Calculations on a (111) film of Al (aluminium) (about 12 Å thick) with PBE+D3 (remark: doubtful: the k-mesh, or the interpolation on it, may be too coarse) yield a density of states within about 0.2 eV of the Fermi energy of 0.474 states/eV per atom.

Calculations on a (110) film of CoFe (about 10 Å thick, with Al for the outermost Fe) with DFT-PBEsol yield a density of states within about 0.2 eV of the Fermi energy of 0.581 states/eV per atom, a spin polarisation near the Fermi level of -28.02 % and a largest on-site spin moment of 2.730 μB.

Calculations on the Ta-Nb compound TaNb (space group Cmmm, #65) with DFT-PBEsol yield a density of states within about 0.2 eV of the Fermi energy of 1.383 states/eV per atom and a mean Fermi velocity ⟨v_F⟩ of 5.442 10⁵ m/s.

With PBE+D3(BJ), we obtain for the (10-10) face of In-Al compound InAl2 (space group P-3m1, #164) (15.9 Å film) a density of states within about 0.2 eV of the Fermi energy of 0.448 states/eV per atom.

With DFT-PBEsol, we obtain for the (100) face of Ni-Fe compound Ni3Fe (space group Pmmn, #59) (8.0 Å film) a density of states within about 0.2 eV of the Fermi energy of 1.065 states/eV per atom, a spin polarisation near the Fermi level of -65.20 % and a largest on-site spin moment of 2.883 μB.

Calculations on the (0001) surface of Ni9Al2Ge (space group P-3m1) (12.2 Å film) with DFT-PBEsol (remark: doubtful) yield a density of states within about 0.2 eV of the Fermi energy of 1.146 states/eV per atom, a largest on-site spin moment of 0.001 μB and a spin polarisation near the Fermi level of -33.16 %.

With PBE+D3(BJ), we obtain for a sheet of chromium manganese oxide CrMn3O8 (space group R-3m, #166) (2 layers) a density of states within about 0.2 eV of the Fermi energy of 0.325 states/eV per atom, a spin polarisation near the Fermi level of 100 % and a largest on-site spin moment of 2.842 μB.

With DFT-r2SCAN, we obtain for the (001) face of B19 IrW (4.9 Å film) a density of states within about 0.2 eV of the Fermi energy of 0.917 states/eV per atom.

Calculations on a (10-10) film of Ag-In compound Ag3In (about 8 Å thick) with DFT (LDA) (remark: doubtful) yield a density of states within about 0.2 eV of the Fermi energy of 0.332 states/eV per atom.

With vdW-DF-C09, we obtain for the (100) face of tantalum tungsten silicide TaWSi4 (space group Cmmm, #65) (6.9 Å film) a density of states within about 0.2 eV of the Fermi energy of 0.712 states/eV per atom.

Calculations on a (111) film of Mo (molybdenum) (about 8 Å thick) with DFT-PBEsol yield a density of states within about 0.2 eV of the Fermi energy of 0.738 states/eV per atom.

Calculations on the (110) surface of RuNiGe2 (space group P4/mmm) (8.5 Å film) with DFT-r2SCAN yield a density of states within about 0.2 eV of the Fermi energy of 0.629 states/eV per atom.

With DFT-r2SCAN, we obtain for the (100) surface of Li2Sn5 (space group P4/mbm) (15.3 Å film) a density of states within about 0.2 eV of the Fermi energy of 0.374 states/eV per atom.

With DFT-PBE, we obtain for the (010) face of platinum palladium nickel silicide PtPd2Ni3Si3 (space group Amm2, #38) (15.9 Å film) a density of states within about 0.2 eV of the Fermi energy of 0.306 states/eV per atom.

With DFT-PBE, we obtain for the (100) face of TiHfGe2Si2 (space group C2, #5) (6.5 Å film) (remark: doubtful) a density of states within about 0.2 eV of the Fermi energy of 0.581 states/eV per atom.

Calculations on the (010) face of C54 titanium disilicide (8.3 Å film) with DFT-PBE yield a density of states within about 0.2 eV of the Fermi energy of 0.554 states/eV per atom.